DFT-r2SCAN predicts that Al9Fe2 (P21/c, #14) has a heat of formation of -0.14 eV/atom.